DFT results

the aqueous oxidation of the Ga-As bond of GaCl2(H2O)-AsH2 (a cluster model of GaAs) by H2O2, 3 further explicit waters, etchant at 1 mol/L, multistep oxidation by LC-ωPBE-D3(BJ)/SMD//B3LYP-D4 (remark: this method missed its lab check; B3LYP-D4 and ωB97M-V disagree, so the saddle may be misplaced; the metal has fewer neighbors than in many solids, so may react far more easily than its film; the metal may hold too few waters; ωB97M-V's barriers on metals are below measured ones) -> activation free energy at 25 °C (largest rise from the reactants or any earlier minimum) 120.0 kJ/mol, log10 of the reaction rate per bond in 1/s from the Eyring equation at 25 °C with 1 M etchant -8.2